Calculated properties

We ran DFT-r2SCAN on orthorhombic Pca2_1 HfO2:Zr with Zr on 75% of cation sites and the dopants put into adjacent cation planes in turn, the planes normal to the polar phase's c axis (unstressed, Zr24Hf8O64 simulation cell, uniform polarization switching through a tetragonal intermediate structure) (remark: not checked against measurements) and found that its ΔEsw (switching barrier) is 50.2 meV per formula unit, its end-point energy difference of the switching path (final minus initial) at fixed dopant arrangement is 0.0 meV per formula unit and its spontaneous polarization Ps (half the switched charge along c) is 51.8 μC/cm². When the ligand transfer F* + SiCl2(CH3)2 → Cl* + SiFCl(CH3)2, which hands Cl to a top Ga atom (originally bonded to 5 F) on GaF3(01-12) at its fivefold site (2.01 nm² cell) is calculated with r2SCAN+rVV10 (remark: the ligand ends on another atom), the Cl-Ga distance in the product between the atoms that were meant to bond is 3.87 Å. We ran HSE06//r2SCAN+rVV10 on initially clean m-ZrO2(-111) with substitutional S_O at an areal density of 1.5 nm⁻² (in-plane supercell area: 1.33 nm2) and found that its Ev of the slab's upper half relative to E_vac is -7.73 eV and its LUMO energy of the top half of the slab with respect to the vacuum level is -2.90 eV. We ran DFT-r2SCAN on an O atom (bonded to 1 In and 3 Zn at 2.00 to 2.09 Å) in a-InGaZnO (In:Ga:Zn = 2:1:2) (defect-free quenched configuration #3) (remark: such values missed their lab check; a learned potential made the glass) and found that its oxygen-17 quadrupolar coupling C_Q is 1.47 MHz and its ηQ is 0.59. When gaseous CoCp2⁺ (singlet, cation of: bis(cyclopentadienyl)cobalt) is calculated with ωB97X-D3(BJ), the ZPE correction is 4.720 eV. When a surface Mo atom (bonded to H and 10 Mo; level with the adsorbate-free surface's top heavy atom) beside reacted Ta(NMe2)5 (split into C8H24N4Ta (on Mo) and C2H6N (on Mo)) on clean Mo(110) (coverage = 0.89/nm2) is calculated with r2SCAN on r2SCAN+rVV10 geometries (remark: other products may be lower), the Bader charge on Mo in the ground state is -0.04 e and the final-state Bader charge of Mo, including the core-hole charge is -0.47 e. We ran r2SCAN ΔSCF on r2SCAN+rVV10 geometries on a surface Hf atom (bonded to 6 O, and to S of the adsorbate; 3.3 Å below the adsorbate-free surface's top heavy atom) beside intact adsorbed H2S on non-crystalline HfO2 carrying 6.7 OH per nm² of surface (coverage = 0.84/nm2) (remark: its lab check passed, but had no case like this; one small patch, and a learned potential made the glass; its calibration, in a metal, may not carry over; less sure for a transition metal in a compound) and found that its Hf 4f7/2 binding energy (referenced to the vacuum level of the adsorbate-free surface, calibrated to one measured line) is 20.78 eV. When the point defect Sc_Ga in ZnInGaO4 in #160 (ordered model, charge q = 0, n_def = 1×10²⁰ cm⁻³) is calculated with PBEsol (partly with r2SCAN force constants) + T-matrix and Boltzmann transport (remark: the same calculation in r2SCAN missed its lab check; the real, disordered material conducts heat much less well), the mode-averaged phonon scattering rate at 0.5 THz due solely to defect-induced mass disorder is 0.00077 ns⁻¹, the mode-averaged phonon scattering rate at 1 THz due solely to defect-induced mass disorder is 0.012 ns⁻¹, the mode-averaged phonon scattering rate at 1.5 THz due solely to defect-induced mass disorder is 0.061 ns⁻¹, the mode-averaged phonon scattering rate at 2 THz due solely to defect-induced mass disorder is 0.18 ns⁻¹, the mode-averaged phonon scattering rate at 3 THz due solely to defect-induced mass disorder is 0.41 ns⁻¹ and the mode-averaged phonon scattering rate at 4 THz due solely to defect-induced mass disorder is 2.1 ns⁻¹. We ran ωB97M-V//ωB97X-D3(BJ) on the gas-phase dissociation ZnCl2(CO)⁺ → ZnCl(CO)⁺ + Cl (remark: not checked against measurements) and found that its 0 K dissociation energy is 0.96 eV. We ran B3LYP-D4/C-PCM on the intermediate in the aqueous cleavage of the Si-Sn bond of SiH2(OH)-SnH3 (a cluster model of SiGeSn) by F⁻ (3 further explicit waters, etchant at 1 mol/L, direct path with no adduct; at this point: with the bond broken and a new group on the center) and found that its interatomic distance r(Si-Sn) for the bond to the departing group is 4.450 Å, its internuclear separation R(Si–F) of the new bond is 1.635 Å and its angle between the newly bound group and the leaving group at the reaction center is 166 deg. When a Zn atom (bonded to 4 O at 1.98 to 2.07 Å) in a-InGaZnO (In:Ga:Zn = 1:3:2) (defect-free quenched configuration #3) is calculated with HSE06 on r2SCAN geometries (remark: such values missed their lab check; a learned potential made the glass), the C_Q(⁶⁷Zn) is 13.6 MHz. When Ti(CH3CH(CH2)CH3)CpCl2 adsorbed on Al-terminated γ-TiAl(110) is calculated with r2SCAN+rVV10//rev-vdW-DF2 (remark: the same calculation in rev-vdW-DF2 missed its lab check; the slab's lower magnetic state isn't used), the formation energy ΔEf with respect to solid titanium and gaseous CH4, HCl and H2 is 4.43 eV. When the reaction 3 MoI4(g) + 7 SiHCl3(g) + H2(g) → Mo3Si(s) + 6 SiCl2I2(g) + 9 HCl(g) is calculated with ωB97M(2) with measured sublimation enthalpies and rev-vdW-DF2's formation energy of the solid (remark: the same calculation in ωB97M-V missed its lab check), the ΔH(298 K) of reaction is -0.48 eV. When CH3CHCH2(ads) → CH3CHCH(ads) + H(ads) on the Ru(10-11) surface is calculated with RPBE//rev-vdW-DF2 (remark: not checked against measurements), the reaction energy for separately adsorbed reactants and products is -0.38 eV. We ran transition-state theory on rev-vdW-DF2//r2SCAN+rVV10 on the reaction [C11H19O2]* + Ru(EtCp)2 → EtCp* + [C11H19O2]Ru(EtCp)* (Ru(EtCp)2 = bis(ethylcyclopentadienyl)ruthenium) at a full inhibitor layer of 2,2,6,6-tetramethyl-3,5-heptanedione (enol) (bound by Hthd + OH* → C11H19O2* + H2O; 1.4 per nm²), less one molecule per cell, on non-crystalline SiO2 with 4.1 surface OH groups per square nanometer (10 Pa gas pressure, 1.45 nm² cell) (remark: not checked against measurements; from a constrained structure, not a true saddle; one patch of a glass that a learned potential made; the slab has a lower form; with estimated vibrations) and found that its log10(k/s⁻¹) from the adsorbed state at 250 °C is -47.8. We ran RPBE on Pt in #225 (sheared along [1-10] on (111), cell otherwise free to relax) (remark: the same calculation in r2SCAN missed its lab check; so low a stress is rough, and there may be a later peak; sensitive to the electronic smearing) and found that its ideal shear strength τ_max (first peak of true stress vs. strain) is 1.42 GPa. We ran scalar-relativistic MP2 on a neutral Nb atom interacting with a neutral Au atom in vacuum (pair energy minus the sum of the isolated-atom energies, lowest state found) (remark: not checked against measurements) and found that its energy relative to the separated atoms at R = 2.2 Å is -2.267 eV. When the gas-phase dissociation AlH(SMe) → Al(SMe) + H is calculated with CCSD(T)//ωB97X-D3(BJ) (remark: not checked against measurements), the ΔE_diss(0 K) is 1.79 eV. When the Si-H pair (Si on Cu's site and interstitial H) in Cu in #225 (supercell with 108 lattice sites) is calculated with PBEsol on rescaled r2SCAN geometries (remark: not checked against measurements), the E_bind for the most energetically favourable geometry found (positive if bound) is -0.007 eV. We ran rev-vdW-DF2 on the dissociation of adsorbed MoO2Br2 into adsorbed MoO2Br and Br on O-covered, Si-terminated tetragonal MoSi2(112) (12.1 O nm⁻²) (periodic surface cell of 1.24 square nanometres) (remark: this method puts whole depositions too far uphill; the surface itself rearranges; the layer rearranges into a higher form than its reference, and a lower one may exist; it may split as it lands; the layer has a lower arrangement that the search missed; may include a further rebuilding of the surface) and found that its reaction energy for separately adsorbed reactants and products is 0.21 eV. When polar orthorhombic (Pca21) HfO2 with Ti on 6.25% of the cation sites ((111) film at -1% biaxial strain, one quasi-random Hf30Ti2O64 cell, single domain, axis 1 the long one and 3 along the polarization as counted from fluorite) is calculated with DFT (LDA) (remark: not checked against measurements), the C44 is 96 GPa, the C55 is 105 GPa and the C66 is 148 GPa. When H2S on 1 ML F-capped Si(111) (one F atop each top Si) (0.87 intact molecules per nm²) is calculated with HSE06-D3//r2SCAN+rVV10 (remark: not checked against measurements; an idealized termination), the E_ads (negative for stable adsorption) is -0.17 eV. When gaseous WS2 (name: tungsten disulfide) is calculated with B2GP-PLYP-D3(BJ)//ωB97X-D3(BJ) (remark: the singlet is spin-contaminated, so the true gap may differ much; a ground state's spin is unsure), the electronic energy of the singlet state with respect to the triplet state is 0.04 eV. We ran harmonic transition-state theory on optB88-vdW//rev-vdW-DF2 on the reaction H2O* + O* → 2 OH* on Ir(211) (remark: the same calculation in rev-vdW-DF2 missed its lab check on barriers) and found that its common logarithm of the rate constant of the forward reaction in s⁻¹ per site, at 200 °C and unit coverages is 9.2, its common logarithm of the rate constant of the forward reaction in s⁻¹ per site, at 300 °C and unit coverages is 9.6, its common logarithm of the rate constant of the forward reaction in s⁻¹ per site, at 400 °C and unit coverages is 9.9 and its log10 of the reverse rate constant in s⁻¹ at 300 °C, per site at unit coverages is 6.9.